First-principles data

InGaZnO4 [P2/m, No. 10], N_O–Li_Zn complex, Ga and Zn ordered in rows, charge +1, spin 1/2, on the O site with 2 Ga and 2 Zn at a mean 2.03 Å, about C1 symmetry, nucleus: Li with 4 O at 1.85 to 2.05 Å, part of the defect, 3.1 Å from the atom with the most spin by DFT-HSE06 (remark: this charge is never the stable one) -> isotropic ⁷Li hyperfine coupling a -0.07 MHz, axial ⁷Li hyperfine coupling b (A∥ = a + 2b) 0.65 MHz, quadrupole coupling eQVzz/h of ⁷Li -0.11 MHz, net spin on the atom (in its Voronoi cell) 0.000 electrons